Computed values

Q: What does optB86b-vdW on r²SCAN geometries give for dissolved Ru in cubic W (tungsten) (Im-3m, #229) (remark: the same calculation in r2SCAN missed its lab check on differences between solutes)?
A: The equilibrium activation energy of diffusion by vacancies, from its most stable site is 4.43 eV.

Task: estimate the r²SCAN with a full core hole result for an O atom (neighbours Ga at 1.85 Å (which has 4 O), Zn at 1.94 Å (4 O), In at 2.06 Å (5 O)) in amorphous In-Ga-Zn-O (In:Ga:Zn = 3:1:2) (defect-free, melt-quenched sample 3, broadened by 1 eV, energy scale aligned to the experimental peak of ZnO) (remark: such values missed their lab check; a learned potential made the glass).
Answer: onset of the O K-edge absorption (where the cross-section reaches 0.25 Mb) 532.18 eV, centroid of the O K-edge absorption (over 528 to 548 eV) 538.57 eV, peak energy of the O K-edge absorption (1st of 3 peaks) 534.3 eV, peak energy of the O K-edge absorption (2nd of 3 peaks) 536.7 eV and peak energy of the O K-edge absorption (3rd of 3 peaks) 542.4 eV

Task: estimate the RPBE//r²SCAN+rVV10 result for the etch step (*N)2(*NH)Zr(NH2) + HCl(g) → (*N)2(*NH)ZrCl + NH3(g) (HCl replacing NH2; Zr in place of the reacting Si atom; the site also has a dative bond to *NH) on β-Si3N4(0001) with NH2 and NH coverages of 6.0 and 6.0 nm⁻² (in-plane cell area of 1.50 nm²) (remark: r2SCAN+rVV10 missed its lab check on barriers; a barrierless path may exist; a higher saddle may lie on the way; the saddle covers only a later part of the step; the saddle may be that of another motion).
Answer: activation barrier (from the start of the path) 0.21 eV, transition-state energy (relative to the separated reactants) -1.15 eV and overall barrier (largest rise from any state to a later one, desorption included) 0.21 eV

Task: estimate the PBE0-D3(BJ) result for the gas-phase reaction La(OEt)3 → La(OH)(OEt)2 + C2H4 (remark: not checked against measurements).
Answer: activation enthalpy at 298 K (one step) 270.9 kJ/mol and activation entropy at 298 K and 1 bar (one step) 8 J/(mol K)

Q: What does HSE06 on r²SCAN geometries give for an O atom (bonded to 1 In and 3 Zn; 3.02 Å from the defect) at an O vacancy holding one H (charge -1; as H on metal; the missing O was bonded to 3 In and 1 Zn; nearest metals In at 1.7 Å, Zn at 2.0 Å, Zn at 2.2 Å, Zn at 2.7 Å and Zn at 3.0 Å) in amorphous InZnO_x (In/Zn = 1/3) (remark: such values missed their lab check; a learned potential made the glass; it may ionize in a larger cell; metals trap two of the electrons, and in HSE06 such forms are almost never as stable as charge +1)?
A: The quadrupole coupling C_Q of ¹⁷O is -2.52 MHz.

Task: estimate the rev-vdW-DF2//r²SCAN+rVV10 result for the reaction SiH3Me → SiCH5* + H* (SiH3Me = methylsilane) on dried a-SiO2 with strained, exposed Si sites and 1.4 free OH/nm² (supercell area of 1.45 nm²) (remark: not checked against measurements; one patch of a glass that a learned potential made; the slab has a lower form).
Answer: reaction energy (from the separated reactants to the adsorbed products) -1.42 eV

Task: estimate the r²SCAN-D4//ωB97X-D3(BJ) result for the gas-phase dissociative electron attachment e⁻ + Mo(O)Et → MoEt⁻ + O (remark: not checked against measurements).
Answer: thermochemical threshold energy at 0 K 5.83 eV

Q: What does a collision-limit estimate on ωB97M-V//PBE0-D3(BJ) with Lindemann falloff give for the gas-phase reaction AlBr2Cl → AlBr2 + Cl (remark: not checked against measurements)?
A: The log10 of an upper bound on the rate constant in s⁻¹ (300 °C, in 100 Pa of N2) is -29.7.

Task: estimate the HSE result for interstitial H near the interface of Al2O3 on GaN(0001) (2.5 Å into the GaN from interface 1, the Ga face, (0001), of GaN against Al2O3, bonded to 1 N at charge +1, bonded to 2 Ga at charge -1) (remark: one site in one model; its depth differs with its charge; this method missed its lab check).
Answer: effective correlation energy U (charge 0) -2.58 eV

Q: What does ωB97X-D3(BJ) give for the gas-phase reaction MoH2Cp2 + Si(OH)(OSiH3)3 → MoH(OSi(OSiH3)3)Cp2 + H2 (second reactant: a molecular model of a lone silanol; surface modeled: silica)?
A: The Mo-O distance (new bond in the first product) is 2.07 Å, the Mo-O Mayer bond order (new bond in the first product) is 0.58, the Hirshfeld charge on the Mo in the first product is 0.51 e, the H-H distance (new bond in the second product) is 0.76 Å and the H-H Mayer bond order (new bond in the second product) is 1.00.

Task: estimate the harmonic transition-state theory on optB88-vdW//rev-vdW-DF2 result for the elementary step CH3OH* + * → CH2OH* + H* on RuAl(100) with Al termination (remark: the same calculation in rev-vdW-DF2 missed its lab check on barriers).
Answer: log10 of the forward rate constant in s⁻¹ (200 °C) -2.3, log10 of the forward rate constant in s⁻¹ (300 °C) 0.2, log10 of the forward rate constant in s⁻¹ (400 °C) 2.0, log10 of the backward rate constant in s⁻¹ (300 °C, per site at unit coverages) -1.7 and log10 of the reaction probability per collision from the gas (300 °C) -9.4

Q: What does non-spin-polarized r²SCAN+rVV10//rev-vdW-DF2 give for Ti(NH2)Cl4* → Ti(NH2)Cl3* + Cl* on TiN(100) (remark: the same calculation in rev-vdW-DF2 missed its lab check; these minima needn't be the lowest)?
A: The forward barrier from the local minimum just before the transition state is 0.766 eV and the reverse barrier from the local minimum just after the transition state is 1.294 eV.

Q: What does DFT-LDA give for polar orthorhombic (Pca21) ZrO2 with Sr on 3.12% of the cation sites and compensating vacancies on 1.56% of the O sites ((111) film at +2% biaxial strain, one quasi-random Zr31SrO63 cell, uniform polarization reversal with the polar and spacer layers swapping roles) (remark: the same calculation in r2SCAN+rVV10 missed its lab check; real films switch at far lower fields)?
A: The intrinsic coercive field from the path's steepest slope (forward) is 7.2 MV/cm and the intrinsic coercive field from the path's steepest slope (backward) is 5.6 MV/cm.

Task: estimate the HSE06 on r²SCAN geometries result for a Ga atom (neighbours O at 1.84, 1.84, 1.89 and 2.08 Å; nearest metal Ga at 2.89 Å; 2.14 Å from the defect) at an O vacancy (charge +1; the missing O was bonded to 1 In, 1 Ga and 1 Zn; nearest metals In at 2.0 Å, Ga at 2.1 Å, Zn at 2.2 Å, Ga at 3.3 Å and Ga at 3.7 Å) in amorphous In-Ga-Zn-O (In:Ga:Zn = 1:4:1) (remark: not checked against measurements; a learned potential made the glass; this method's Ga and In couplings were 30 to 70% too small in two measured radicals; the isotropic part lacks core polarization; this form is never the stable one in HSE06).
Answer: isotropic ⁶⁹Ga hyperfine coupling 138 MHz, principal ⁶⁹Ga hyperfine value (smallest in size) 126 MHz, principal ⁶⁹Ga hyperfine value (middle in size) 127 MHz and principal ⁶⁹Ga hyperfine value (largest in size) 161 MHz

Task: estimate the rev-vdW-DF2 result for Ir(111)-adsorbed Ir(CH3NC(CH3)NCH2)(CO)2.
Answer: shortest bond from adsorbate Ir to surface Ir 2.65 Å, shortest bond from adsorbate C to surface Ir 2.00 Å, shortest bond from adsorbate N to surface Ir 2.06 Å, longest C-N bond length within the adsorbate 1.47 Å, longest Ir-C bond length within the adsorbate 2.19 Å and C-C bond length within the adsorbate 1.51 Å

Task: estimate the B2GP-PLYP-D3(BJ)//ωB97X-D3(BJ) result for the reaction SnH2I(g) + e⁻ → SnHI⁺(g) + H⁻(g) + e⁻ (remark: not checked against measurements).
Answer: thermochemical threshold energy at 0 K 9.64 eV

Task: estimate the r²SCAN result for the fcc-Al0.667Zn0.333 random alloy.
Answer: lattice constant a 3.965 Å, mean Al-Al bond length 2.813 Å, mean Al-Zn bond length 2.798 Å and mean Zn-Zn bond length 2.787 Å

Q: What does LAK on r²SCAN geometries give for an In atom (bonded to 6 O at 2.14 to 2.50 Å) in amorphous In-Ga-Zn-O (In:Ga:Zn = 3:1:1) (defect-free, melt-quenched sample 1) (remark: such values missed their lab check, which had only other elements; a learned potential made the glass; the sign means little, as η is near 1)?
A: The quadrupole coupling C_Q of ¹¹⁵In is 200 MHz.

Q: What does r²SCAN give for a Mo atom (bonded to 1 O at 1.95 Å and 10 Mo at 2.62 to 3.25 Å; in the electrode's outer plane) in a stack of Mo(110)/a-SiO2/Mo(110) (+1.8 O/nm²) (remark: one small model of the interface; the stack has a lower, rebuilt form)?
A: The Bader charge of Mo (ground state) is 0.43 e.

Q: What does HISS give for the point defect Ta_{i} in monoclinic hafnium oxide (total magnetic moment 1 μB for q = +2 and 0 μB for q = +1) (remark: this method missed its lab check)?
A: The transition level above valence band (+2/+1) is 4.89 eV and the transition level below conduction band (+2/+1) is 1.69 eV.

Task: estimate the HSE06 on r²SCAN geometries result for an O atom (bonded to 1 Ga and 2 Zn; 1.91 Å from the defect) at interstitial H (charge -1; as a hydroxyl; nearest metals Ga at 2.5 Å, Ga at 2.5 Å, Zn at 2.5 Å, Zn at 2.6 Å and Zn at 2.8 Å) in amorphous GaZnO_x (Ga/Zn = 1/1) (remark: such values missed their lab check; a learned potential made the glass; metals trap two of the electrons, and in HSE06 such forms are almost never as stable as charge +1).
Answer: quadrupole coupling C_Q of ¹⁷O 4.41 MHz

Task: estimate the transition-state theory on rev-vdW-DF2//r²SCAN+rVV10 result for the reaction Si(nPr)(OMe)3 → SiC5H13O2* + CH2O* + H* (in which further bonds part too; Si(nPr)(OMe)3 = trimethoxy(propyl)silane) on bare (110) face of molybdenum (supercell area 1.12 nm², p_gas = 10 Pa) (remark: this method missed its lab check on sticking probabilities; the adsorbed molecule has a nearly broken bond; with estimated vibrations).
Answer: Arrhenius activation energy of the reaction from the adsorbed state (250 °C) 0.32 eV and log10 of the rate constant of the reaction from the adsorbed state in s⁻¹ (250 °C) 10.2

Task: estimate the r²SCAN-D4//ωB97X-D3(BJ) result for the gas-phase electron-impact dissociative ionization e + PFBr2 → PFBr⁺ + Br + 2e (remark: not checked against measurements).
Answer: thermochemical threshold energy at 0 K 11.50 eV

Q: What does r²SCAN+rVV10 give for the reaction Si-N + NH3 → Si-NH2 + H-N of one molecule with one Si-N bond in a-Si2N2O (pre-reaction complex at one 1.79 Å bond chosen for its low TS energy, attacked Si coordinated by 4 N, leaving N by 3 Si at 93° and 156° to that bond) (remark: a learned potential made the glass)?
A: The Bader charge of the attacked Si is 3.11 e, the Bader charge of the leaving N is -2.30 e, the Bader charge of the molecule's N is -1.41 e and the Bader charge of the transferred H is 0.48 e.